[r2SCAN] Ag₂AlBS₄ [I-4, tetragonal]: root-mean-square displacement of silver along the c axis at 298 K = 0.159 angstrom, rms displacement of Ag perpendicular to c at 298 K = 0.147 angstrom, root-mean-square displacement of aluminum along the c axis at 298 K = 0.093 angstrom, rms displacement of Al perpendicular to c at 298 K = 0.093 angstrom, root-mean-square displacement of boron along the c axis at 298 K = 0.094 angstrom, rms displacement of B perpendicular to c at 298 K = 0.092 angstrom